Simulation summary

crystal  case  functional  remark  result
Ga2O3 with an amorphous structure  Ga atom (bonded to 4 O; 2.39 Å from the defect) at interstitial H (charge +1; as a hydroxyl; nearest metals Ga at 2.4 Å, Ga at 2.5 Å, Ga at 2.7 Å, Ga at 3.1 Å and Ga at 3.3 Å)  LAK on r2SCAN geometries  such values missed their lab check; a learned potential made the glass; includes a lasting rearrangement of the glass  gallium-71 quadrupolar coupling C_Q 31.7 MHz
amorphous In-Ga-Zn oxide (In:Ga:Zn = 2:2:1)  Ga atom (bonded to 5 O; 4.00 Å from the defect) at interstitial H (charge +1; as a hydroxyl; nearest metals Zn at 2.4 Å, In at 2.4 Å, Zn at 2.6 Å, Ga at 2.7 Å and Zn at 2.9 Å)  HSE06 on r2SCAN geometries  such values missed their lab check; a learned potential made the glass  gallium-71 quadrupolar coupling C_Q 8.8 MHz
amorphous InGaZnO4 quenched at 3 K/ps  Ga atom (bonded to 4 O; 3.46 Å from the defect) at an O vacancy holding one H (charge +1; as H on metal; the missing O was bonded to 2 In and 1 Zn; nearest metals Zn at 2.1 Å, In at 2.1 Å, In at 2.1 Å, Ga at 3.0 Å and Zn at 3.5 Å)  HSE06 on r2SCAN geometries  such values missed their lab check; a learned potential made the glass  gallium-71 quadrupolar coupling C_Q 17.9 MHz
amorphous mixed oxide of indium, gallium and zinc in the atomic proportions 1:3:2  Ga atom (bonded to 5 O; to 4 O without the defect; 2.43 Å from the defect) at interstitial H (charge -1; as a hydroxyl; nearest metals Ga at 2.4 Å, Zn at 2.6 Å, In at 2.9 Å, Zn at 3.0 Å and Zn at 3.0 Å)  r2SCAN  such values missed their lab check; a learned potential made the glass; metals trap two of the electrons, and in HSE06 such forms are almost never as stable as charge +1; includes a lasting rearrangement of the glass  gallium-71 quadrupolar coupling C_Q 18.8 MHz; η_Q 0.87
amorphous In-Ga oxide (In:Ga = 1:1)  Ga atom (neighbours O at 1.89, 1.93, 1.95, 2.07 and 2.31 Å; H at 1.70 Å; nearest metal In at 3.21 Å; 1.7 Å from the defect) at interstitial H (charge -1; as H on metal; nearest metals Ga at 1.7 Å, In at 2.0 Å, Ga at 2.7 Å, In at 3.3 Å and In at 3.3 Å)  LAK on r2SCAN geometries  such values missed their lab check; a learned potential made the glass; usually not the lowest form at this charge; the sign means little, as η is near 1  gallium-71 quadrupolar coupling C_Q -18.1 MHz; η_Q 0.91